Computed values

r2SCAN predicts that the Na$_2$BaO (110) surface [P4/nmm, #129] has a surface energy σ of 0.27 J m⁻².
r2SCAN predicts that Al$_{20}$Si$_4$P$_{15}$ [Pmma, #51] has a V/N of 20.2 A^3/atom.
r2SCAN gives Zr5Cl4 [P-3m1] a plasma energy along the a direction of 2.63 eV, a b-axis plasma frequency of 2.63 eV and a plasma energy along the c direction of 0.00 eV.
r2SCAN gives La$_2$FeRhO$_6$ [P2$_1$/c, #14] a calculated density of 7.20 g/cm^3, an energy above the convex hull of competing phases of -5 meV/atom and an atomization energy per atom of 6.09 eV/atom.